DFT results

[PBEsol on rescaled r2SCAN geometries] AlRu (Pm3̄m), self-supporting film (orientation (110), thickness 0.63 nm), 3 atomic layers, with 7.9 O atoms/nm² adsorbed in an ordered layer on the top face, 300 K, current along [001] (remark: not checked against measurements; functionals differ widely on its moments): ballistic-limit G/W = 9.71 G₀/nm, Sharvin conductance per unit area = 1.19 ×10¹⁵ S/m², specific ballistic conductance (G/A) divided by its bulk value = 0.931, bulk-normalized conductivity (CRTA, same τ as bulk) = 0.657, ballistic conductance relative to the clean film along the same crystal direction = 1.10